Simulation summary

optB88-vdW//rev-vdW-DF2 predicts that the dissociation of adsorbed HCOOH to adsorbed HCO and OH on the Mo(321) surface with CH₂CHCH₂ preadsorbed at a coverage of 2.7 nm⁻² (supercell area of 1.11 nm²) (remark: the same calculation in rev-vdW-DF2 missed its lab check on clean surfaces' barriers) has an activation barrier from the adsorbed reactant of 0.22 eV, a reverse activation barrier from the separately adsorbed products of 1.69 eV and an energy of the transition state less that on the clean surface, both relative to the gas of 0.10 eV.

optB88-vdW//rev-vdW-DF2 gives HCOOH* → COOH* + H* on Cp-precovered Ir(211) (1.6 Cp/nm²) (supercell area of 1.82 nm²) (remark: the same calculation in rev-vdW-DF2 missed its lab check on clean surfaces' barriers) an activation barrier from the adsorbed reactant of 0.22 eV and a reverse activation barrier from the separately adsorbed products of 1.25 eV.

r2SCAN+rVV10//rev-vdW-DF2 predicts that the step H₂O* → OH* + H* on DMBD-precovered Ru(101̄5) (1.2 DMBD/nm²) (1.69 nm² cell, dmbd: 2,3-dimethylbutadiene) (remark: the same calculation in rev-vdW-DF2 missed its lab check on clean surfaces' barriers) has an activation barrier from the adsorbed reactant of 0.50 eV and a reverse activation barrier from the separately adsorbed products of 1.53 eV.

RPBE//rev-vdW-DF2 gives RhCl(PF₃)(a) → Rh(PF₃)(a) + Cl(a) on the Rh(100) facet (remark: the top lies below the separated reactants or products) an activation barrier from the adsorbed reactant of 0.13 eV.

rev-vdW-DF2 gives scission of Al(CH₃)₂* into Al(CH₃)* and CH₃* on Al-terminated ZrAl₃ (110) in the D0₂₃ (ZrAl3-type) structure (remark: this method missed its lab check) an activation barrier from the adsorbed reactant of 0.01 eV.

rev-vdW-DF2 predicts that Ru(CO)₄(a) → Ru(CO)₃(a) + CO(a), RuAl(110), Al/Ru termination (remark: this method missed its lab check; a bond is so stretched that an adsorbate may be little more than its pieces; a ligand is bound by another atom than usual; the barrier may be far too high, as the path may not begin at the reactant's lowest pose; it probably has a faster way to split; the saddle is mainly another motion than the bond's breaking; further bonds break past the saddle) has an activation barrier from the adsorbed reactant of 0.67 eV.

optB88-vdW//rev-vdW-DF2 gives the reaction Al(CH3CH(CH2)CH3)2(acac)* → Al(CH3CH(CH2)CH3)2* + acac* on Al-terminated NiAl(100) (acac: acetylacetonate) (remark: the same calculation in rev-vdW-DF2 missed its lab check; only an estimate, as no saddle converged) an activation barrier from the adsorbed reactant of 1.05 eV and an energy of the transition state relative to the gas-phase reactant of -2.57 eV.